Calculated properties

| crystal | space group | case | expt. | theory | remark | result |
|---|---|---|---|---|---|---|
| trigonal ordered Cd0.25Hg0.75S0.5Se0.5 | P3m1 | - | - | DFT (PBEsol) | - | average volume per atom 27.1 Å³ per atom |
| rhombohedral RhCo | R-3m | -1.5% biaxial strain parallel to (0001) | - | CHGNet 0.3.0 (machine-learned potential) | - | average volume per atom 12.6 Å³ per atom |
| tetragonal GeWO5 | I4mm | - | - | r2SCAN meta-GGA | - | ρ 4.952 g/cm^3; mean nearest-neighbor separation 1.805 Å; cell length a 5.060 Å; unit cell dimension c 8.812 Å; avg. NN distance at the Ge site (5 neighbors) 1.809 Å |
| cubic FeIrMn2 | Fm-3m | - | - | DFT (PBEsol) | - | N(E) within ~0.2 eV of EF 0.955 states/eV per atom; mean Fermi velocity ⟨vF⟩ 2.966 10⁵ m/s; spin polarisation in the vicinity of the Fermi level 80.77 %; max. atomic spin moment ms 2.691 Bohr magnetons |
| trigonal Al3P2As | P3m1 | -2.4% biaxial strain parallel to (0001) | - | MACE-MPA-0 (machine-learned potential) | - | ΔE vs. the undeformed cell 14.79 meV per atom; average in-plane stress (σxx + σyy)/2 (tensile > 0) -4.695 GPa |
| orthorhombic TiGeSi | Fdd2 | - | - | DFT (PBEsol) | - | cell length a 4.883 Å; lattice constant b 8.630 Å; unit cell dimension c 8.353 Å; ρ 5.607 g/cm^3; mean nearest-neighbor separation 2.572 Å; min. Ge–1NN distance 2.574 Å |
| trigonal YSc3Al2N6 | P3m1 | ordering with P3m1 symmetry, 8% of pairs unlike | - | revTPSS | doubtful: it includes the strain energy of another functional's geometry | enthalpy of formation -1.62 eV atom⁻¹ |
| trigonal Ti6O | P-31m | - | - | revTPSS | - | computed electronic band gap 0.00 eV |
| orthorhombic boron nitride | Fmm2 | - | - | vdW-DF-cx | - | energy difference ΔE with respect to the P-6m2 phase 3.47 meV per atom |
| tetragonal LuTlTe2 | I4/mcm | - | LuTlTe2 (α-NaFeO2 type, R-3m): density = 7.73 g/cm³ (X-ray density) | DFT (PBEsol) | - | cell length a 8.279 Å; unit cell dimension c 7.552 Å; ρ 8.143 g/cm^3; mean nearest-neighbor separation 3.071 Å |
| cubic Mg2AuCd | Fm-3m | - | - | SCAN | - | average volume per atom 18.0 Å³ per atom |
| ordered In0.5Ga0.5Se | - | free-standing 2D crystal | - | DFT-LDA | - | computed electronic band gap 1.62 eV |
| beta-moly disilicide | - | - | a = 4.596, c = 6.55 Å (β, CrSi2 type), density = 6.29 g/cm³ (C40, hexagonal, X-ray) | DFT (PBEsol) | - | cell length a 4.580 Å; unit cell dimension c 6.574 Å; ρ 6.346 g/cm^3; mean nearest-neighbor separation 2.554 Å; min. Si–1NN distance 2.549 Å; distance from silicon to the furthest atom in its first coordination sphere 2.664 Å |
| trigonal ZrSnS4 | P3m1 | in the unit cell of TiSnS4 | - | PBE+D3(BJ) | - | mean nearest-neighbor separation 2.536 Å; avg. NN distance at the Zr site (6 neighbors) 2.532 Å |
| trigonal ordered GaP0.5As0.5 | P3m1 | - | - | GFN1-xTB (tight binding) | - | c44 27.87 GPa; Poisson's ratio (Voigt–Reuss–Hill average) 0.271; Vickers hardness predicted by an empirical model 5.155 GPa; vL (polycrystal) 4.974 km s⁻¹; S-wave velocity of the polycrystalline material 2.787 km s⁻¹; ΘD (elastic) 323.9 K |
| orthorhombic Li2ScTa | Pmm2 | uniaxial strain ∥ [100]: +0.75% | - | DFT-LDA | - | mean Fermi velocity ⟨vF⟩ 3.330 10⁵ m/s; ΔE vs. the undeformed cell 0.212 meV per atom; uniaxial stress (+ tensile, − compressive) 0.701 GPa |
| orthorhombic In2GaP2As | Imm2 | - | - | PBE+D3(BJ) | - | computed minimum direct band gap 0.458 eV |
| rhombohedral In3ScO6 | R32 | - | - | SevenNet-0 (machine-learned potential) | - | shear modulus (VRH average) 56.63 GPa; modulus of elasticity (Hill average) 151.5 GPa; maximum zone-centre vibrational frequency of the computational cell 567.6 cm⁻¹; energy relative to the ordered R3 structure -2.091 meV per atom; Poisson's ratio (Voigt–Reuss–Hill average) 0.338; vL (polycrystal) 6.104 km s⁻¹ |
| trigonal Ga5AlAs6 | P3m1 | - | - | GLLB-SC | - | hole effective mass mh* harmonically averaged over directions 0.096 m_0 |
| trigonal SrAlSiH | P3m1 | - | - | GW (G0W0 from PBE) | - | computed minimum direct band gap 1.749 eV |
| TiSn2GeO8 | Cmm2 | on the lattice of HfSn2GeO8 | - | DFT-LDA | - | electron effective mass m* 0.86 m_0 |
| tetragonal lutetium orthoaluminate | I4/mcm | - | - | MACE-MPA-0 (machine-learned potential) | - | average volume per atom 9.9 Å³ per atom |
| Sc4HfZrSi2O14 | Cm | - | - | DFT (PBE) | - | enthalpy of formation -3.29 eV atom⁻¹ |
| trigonal PbTi2SiO8 | P3m1 | P = 3 GPa | - | DFT (PBEsol) | - | relative volume change -2.993 % |
| orthorhombic CrPtPdNi | Cmmm | - | - | PET-OMat-S (machine-learned potential) | - | shear modulus (VRH average) 85.25 GPa; modulus of elasticity (Hill average) 219.9 GPa |
| MnFeTe2 | - | free-standing 2D crystal, +2% in-plane uniaxial strain perpendicular to the shortest lattice vector | - | DFT (PBEsol) | - | WF 4.38 eV |
| orthorhombic ordered Mg0.375Zn0.625O | Imm2 | - | - | rigid-ion Morse (force field) | - | average volume per atom 12.3 Å³ per atom |
| C54 TiSi2 | Fddd | +2% uniaxial strain along [010] | - | r2SCAN meta-GGA | - | N(E) within ~0.2 eV of EF 0.344 states/eV per atom |
| orthorhombic ordered Sc0.5Al0.5N | Pna21 | - | - | DFT (PBE) | - | energy difference ΔE with respect to the P3m1 phase -60.53 meV per atom |
| hexagonal ordered Ba0.5Sr0.5VO3 | P-6m2 | ferromagnetic order | - | DFT (PBEsol) | doubtful | N(E) within ~0.2 eV of EF 0.456 states/eV per atom; spin polarisation in the vicinity of the Fermi level 74.46 % |
| tetragonal Sn2MgO3 | P4/nmm | - | - | rev-vdW-DF2 | - | cell length a 3.916 Å; unit cell dimension c 13.79 Å; ρ 4.864 g/cm^3; mean nearest-neighbor separation 2.165 Å |
| cubic cobalt monosilicide | P213 | in the unit cell of RhSi | - | HSEsol | - | computed electronic band gap 0.00 eV |